Computed values

r2SCAN run on InPt₃Pd₁₂ (space group P4/mmm) finished: mean Bader basin volume V_Bader of Pd = 14.9 Å³, mean Bader basin volume V_Bader of Pt = 17.0 Å³, mean Bader basin volume V_Bader of In = 14.2 Å³
r2SCAN run on Ca3Rh2Ga3 (space group Pnma) finished: mean Bader basin volume V_Bader of Ca = 15.0 Å³, mean Bader basin volume V_Bader of Rh = 27.6 Å³, mean Bader basin volume V_Bader of Ga = 24.6 Å³